According to DFT (PBEsol), ordered Zr0.5Ti0.5O2 [Pc] (on the lattice of HfZrO4) (remark: doubtful) has an electron effective mass of 1.62 electron masses.
According to DFT (PBEsol), tetragonal TiPbO3 (-1.6% uniaxial strain along [110]) (remark: doubtful) has an electron effective mass of 0.85 electron masses.
At the DFT (PBEsol) level, Ti2HfBaO7 [Imma] (at 4 GPa) shows an electron effective mass of 0.96 electron masses.
According to revPBE, HfSiN2O [Cc] has an electron effective mass of 2.38 electron masses.
According to DFT (PBE), NbTaLiNaO6 [C2] (remark: doubtful) has an electron effective mass of 3.21 electron masses.
At the DFT (PBE) level, GaCdS2Cl [P2/m] shows an electron effective mass of 0.22 electron masses.
According to DFT (PBE), B3 AlP has an electron effective mass of 0.33 electron masses.
At the DFT (r2SCAN) level, SnHfGe2O8 [Cm] shows an electron effective mass of 0.35 electron masses.
According to DFT (LDA), Zr3Ge3N8 [C2] (-1% biaxial strain in the (100) plane) has an electron effective mass of 0.68 electron masses.
At the PBE+SOC level, zinc-blende InP [F-43m] shows an electron effective mass of 0.04 electron masses. Experimentally, it has an electron mass of 0.077 m_e (at Γ).
At the DFT (PBEsol) level, SnC [P6_3mc] (+3% shear strain between [1-100] and [11-20]) shows an electron effective mass of 0.08 electron masses.
At the SCAN level, Sb2O5 [P2_1/c] (+1.6% biaxial strain in the (100) plane) shows an electron effective mass of 0.23 electron masses.
According to DFT (LDA), ZrO2 [Pca2_1] (-0.5% biaxial strain in the (001) plane) (remark: doubtful) has an electron effective mass of 1.23 electron masses.
According to BLYP+D3, rutile SnO2 [P42/mnm] (at 8 GPa) has an electron effective mass of 0.14 electron masses. When SnO2 (P42/mnm) at ambient pressure is measured, the electron mass is 0.3 m_e (density-of-states).
According to vdW-DF, SnZrS3Se [P3m1] (+1.5% uniaxial strain along [1-100], other dimensions held) (remark: doubtful) has an electron effective mass of 0.47 electron masses.
According to DFT (r2SCAN), SnSi5C6 [P3m1] (at 4.5 GPa) has an electron effective mass of 0.42 electron masses.
At the mBJ level, SnCdO3 [Cm] shows an electron effective mass of 0.27 electron masses.
According to mBJ, clinoenstatite (MgSiO3) (+0.8% biaxial strain in the (010) plane) has an electron effective mass of 0.49 electron masses.
According to DFT (PBEsol), InB2AlN4 [P3m1] has an electron effective mass of 0.48 electron masses.
At the DFT (PBEsol) level, Y3AlN4 [Cm] shows an electron effective mass of 0.31 electron masses.
According to optB88-vdW, SnGeSi2O8 [Cmmm] (-1.6% biaxial strain in the (001) plane) has an electron effective mass of 0.29 electron masses.
At the DFT (r2SCAN) level, Ti2CaSrO6 [Cmmm] (on the lattice of SrCaZr2O6) shows an electron effective mass of 0.71 electron masses.
According to DFT (PBEsol), InScYN3 [Cm] has an electron effective mass of 0.36 electron masses.
At the DFT (PBEsol) level, Sr2HfTiO6 [Amm2] (-2% biaxial strain in the (001) plane) (remark: doubtful) shows an electron effective mass of 2.22 electron masses.
According to DFT (PBE), fresnoite (TiBa2Si2O8) (+4.5% biaxial strain in the (001) plane) (remark: doubtful) has an electron effective mass of 3.14 electron masses.
At the DFT (PBEsol) level, ordered Zn0.75Hg0.25Se [Pm] (-1.5% biaxial strain in the (010) plane, other dimensions held) shows an electron effective mass of 0.06 electron masses.
At the LAK level, TiZrBa2O6 [Pmm2] (+1.5% uniaxial strain along [001]) (remark: doubtful) shows an electron effective mass of 1.00 electron masses.
At the mBJ level, Zn4CdMgO6 [P2/m] (+1.6% biaxial strain in the (001) plane, other dimensions held) shows an electron effective mass of 0.30 electron masses.
According to GLLB-SC, rhombohedral TiBaO3 (+0.8% uniaxial strain along [0001]) has an electron effective mass of 1.25 electron masses. When unstrained TiBaO3 (phase not stated) is measured, the electron mass is 10 m_e (smallest effective mass, slightly oxygen-deficient).
At the DFT (LDA) level, a sheet of Sn3Ge5S4Se4 (+2% biaxial strain in its plane) shows an electron effective mass of 0.19 electron masses.
According to DFT (PBE), Ti2ZrBa3O9 [Pmm2] (+3.6% biaxial strain in the (001) plane) has an electron effective mass of 0.82 electron masses.
At the GLLB-SC level, HgPbSe2 [P3m1] shows an electron effective mass of 0.17 electron masses.